Simulation summary

When bis(ethylcyclopentadienyl)ruthenium adsorbed on a full inhibitor layer of iodoethane (bound by EtI → C2H4* + I* + ½ H2; 2.5 per nm²), less one molecule per cell, on clean ruthenium (0001) surface (1.57 nm² cell) is calculated with rev-vdW-DF2//r2SCAN+rVV10 (remark: not checked against measurements), the adsorption energy of the intact molecule, negative when bound is -0.99 eV.

When (1-ethyl-1,4-cyclohexadiene)(ethylbenzene)ruthenium adsorbed on a full inhibitor layer of acetylacetone (enol) (bound by Hacac + NH2* → C5H7O2* + NH3; 3.4 per nm²) on a-Si<sub>3</sub>N<sub>4</sub> with an areal density of 4.3 per nm² for NH<sub>2</sub> and 4.3 per nm² for NH (1.16 nm² cell) is calculated with r2SCAN+rVV10 (remark: not checked against measurements; crowded by its periodic images; one patch of a glass that a learned potential made; the slab has a lower form), the adsorption energy of the intact molecule, negative when bound is -0.89 eV.

When MoCl5 adsorbed on a full inhibitor layer of butylphosphonic acid (bound by BuPO3H2 + OH* → PC4H10O3* + H2O; 3.3 per nm²), less one molecule per cell, on amorphous HfO<sub>2</sub> with 6.7 OH per 100 Å² of surface (1.19 nm² cell) is calculated with r2SCAN+rVV10 (remark: not checked against measurements; includes a rearrangement of the surface; one patch of a glass that a learned potential made), the adsorption energy of the intact molecule, negative when bound is -1.44 eV.

We ran r2SCAN+rVV10 on MoF6 adsorbed on a full inhibitor layer of bis(dimethylamino)dimethylsilane (bound by SiMe2(NMe2)2 → SiC4H12N* + C2H6N*; 1.3 per nm²), less one molecule per cell, on clean tungsten (110) surface (1.48 nm² cell) (remark: not checked against measurements) and found that its adsorption energy of the intact molecule, negative when bound is -3.95 eV.

When Hf(NO3)4 adsorbed on amorphous SiO<sub>2</sub> with 4.1 OH per 100 Å² of surface (1.45 nm² cell) is calculated with optB88-vdW//r2SCAN+rVV10 (remark: not checked against measurements; one patch of a glass that a learned potential made; the slab has a lower form), the adsorption energy of the intact molecule, negative when bound is -1.70 eV.

When MoF6 adsorbed on wz-CoO(0001) with 5.7 bridging OH nm⁻², as a model of the native oxide on cobalt (1.40 nm² cell) is calculated with optB88-vdW//r2SCAN+rVV10 (remark: not checked against measurements; includes a rearrangement of the surface; this method nearly closes the oxide's gap), the adsorption energy of the intact molecule, negative when bound is -2.87 eV.

We ran r2SCAN+rVV10 on RuO4 adsorbed on a full inhibitor layer of butanethiol (bound by BuSH → C4H9S* + ½ H2; 6.1 per nm²), less one molecule per cell, on clean copper (111) surface (1.48 nm² cell) (remark: not checked against measurements) and found that its adsorption energy of the intact molecule, negative when bound is -3.24 eV.

When (dimethylamino)trimethylsilane adsorbed on disordered RuO2 layer on Ru(0001), with 3.8 OH per nm² (a model of ruthenium's native oxide) (1.57 nm² cell) is calculated with optB88-vdW//r2SCAN+rVV10 (remark: not checked against measurements; includes a change of the surface's moments; includes a rearrangement of the surface; its electronic state is in doubt; one patch of a glass that a learned potential made), the adsorption energy of the intact molecule, negative when bound is -1.50 eV.

When MoO2Cl2 adsorbed on a full inhibitor layer of acetic acid (bound by AcOH + OH* → C2H3O2* + H2O; 4.1 per nm²), less one molecule per cell, on amorphous TiO<sub>2</sub> with 4.1 OH per 100 Å² of surface (1.46 nm² cell) is calculated with HSE06-D3(BJ)//r2SCAN+rVV10 (remark: not checked against measurements; one patch of a glass that a learned potential made), the adsorption energy of the intact molecule, negative when bound is -1.19 eV.

We ran rev-vdW-DF2//r2SCAN+rVV10 on bis(tert-butylimido)bis(dimethylamido)molybdenum adsorbed on a full inhibitor layer of acetic acid (bound by AcOH → C2H3O2* + ½ H2; 5.6 per nm²), less one molecule per cell, on bare TiN(100) slab (1.78 nm² cell) (remark: not checked against measurements) and found that its adsorption energy of the intact molecule, negative when bound is -0.94 eV.

We ran r2SCAN+rVV10 on Mo(CO)6 adsorbed on a full inhibitor layer of butylamine (bound by BuNH2 + OH* → C4H10N* + H2O; 3.6 per nm²), less one molecule per cell, on amorphous Al<sub>2</sub>O<sub>3</sub> with 7.2 OH per 100 Å² of surface (1.11 nm² cell) (remark: not checked against measurements; one patch of a glass that a learned potential made; the slab has a lower form) and found that its adsorption energy of the intact molecule, negative when bound is -0.67 eV.

When bis(diethylamino)silane adsorbed on a full inhibitor layer of butanethiol (bound by BuSH → C4H9S* + ½ H2; 5.9 per nm²) on clean molybdenum (110) surface (1.54 nm² cell) is calculated with optB88-vdW//r2SCAN+rVV10 (remark: not checked against measurements), the adsorption energy of the intact molecule, negative when bound is -0.72 eV.

We ran rev-vdW-DF2//r2SCAN+rVV10 on dichlorobis(cyclopentadienyl)hafnium adsorbed on hydroxylated monoclinic ZrO<sub>2</sub>(-111) with 4.5 bridging OH nm⁻² (1.33 nm² cell) (remark: not checked against measurements; includes a rearrangement of the surface) and found that its adsorption energy of the intact molecule, negative when bound is -1.35 eV.

We ran optB88-vdW//r2SCAN+rVV10 on tricarbonyl(trimethylenemethane)ruthenium adsorbed on a full inhibitor layer of trimethoxy(propyl)silane (bound by Si(nPr)(OMe)3 + H* → SiC5H13O2* + CH4O; 1.6 per nm²) on amorphous Ta<sub>2</sub>O<sub>5</sub> with 4.7 OH per 100 Å² of surface (1.27 nm² cell) (remark: not checked against measurements; one patch of a glass that a learned potential made; the slab has a lower form) and found that its adsorption energy of the intact molecule, negative when bound is -0.89 eV.

We ran optB88-vdW//r2SCAN+rVV10 on H2O adsorbed on a full inhibitor layer of (dimethylamino)trimethylsilane (bound by SiMe3(NMe2) + H* → SiC3H9* + C2H7N; 2.7 per nm²) on amorphous MoO3 with 4.1 OH per nm² (a model of molybdenum's native oxide) (1.46 nm² cell) (remark: r2SCAN+rVV10 missed its lab check on layers' densities and losses; one patch of a glass that a learned potential made) and found that its adsorption energy of the intact molecule, negative when bound is -0.41 eV.

We ran HSE06-D3(BJ)//r2SCAN+rVV10 on bis(ethylcyclopentadienyl)ruthenium adsorbed on a full inhibitor layer of butanethiol (bound by BuSH + OH* → C4H9S* + H2O; 5.6 per nm²) on Cu<sub>2</sub>O(100) with a bridging OH density of 5.6 nm⁻², as a model of the native oxide on Cu (1.43 nm² cell) (remark: not checked against measurements; crowded by its periodic images) and found that its adsorption energy of the intact molecule, negative when bound is -0.54 eV.

We ran r2SCAN+rVV10 on trichloro(cyclopentadienyl)hafnium adsorbed on AlN(0001) with 75% of the surface Al atoms bearing NH<sub>2</sub> and 25% bearing NH<sub>3</sub> (1.00 nm² cell) (remark: not checked against measurements; the polar slab has an unscreened field) and found that its adsorption energy of the intact molecule, negative when bound is -0.65 eV.